Crystal & Symmetry & System & Functional & Remark & Result \\
\hline
BaMgS$_2$ & Cmcm & - & mBJ & - & calculated E$_{gap}$ 3.31 eV \\
CaZnCu & P4/nmm & - & r2SCAN meta-GGA & - & V/N 20.4 A^3/atom \\
Cs$_2$LiInF$_6$ & P-3m1 & - & optB88-vdW & - & single-crystal elastic constant C33 81.49 GPa; single-crystal elastic constant C44 8.07 GPa; ν (Hill average) 0.318; longitudinal wave velocity of the polycrystalline aggregate 3.305 km s⁻¹; isotropic aggregate V$_S$ 1.709 km s⁻¹; elastic Debye temperature θ$_D$ 216.8 K \\
NaIn$_2$I$_3$ & Immm & - & r2SCAN meta-GGA & - & lowest q = 0 optical phonon frequency ν$_{opt}$ (minus sign if imaginary) 13.09 1/cm; average ε$_∞$ 5.470; orientationally averaged refractive index in the long-wavelength limit 2.339 \\
ZrVW$_2$ & P4/mmm & - & DFT (PBEsol) & - & compression modulus 202 GPa \\
Ca$_2$FeAgO$_6$ & R-3 & on the lattice of Sr2FeAgO6 & MS-PBEl & - & N(E) within ~0.2 eV of E$_F$ 0.361 states/eV per atom; spin polarization near the Fermi level -2.15 %; maximum spin magnetic moment on a single atom 2.608 Bohr magnetons \\
beta-Cu$_2$HgI$_4$ & - & - & DFT (PBEsol) & - & maximum phonon frequency at Γ (simulation cell) 149.7 1/cm \\
Ca$_2$SrI$_6$ & P-62m & - & vdW-DF2 & without LO-TO splitting & top zone-centre optical mode 139 1/cm \\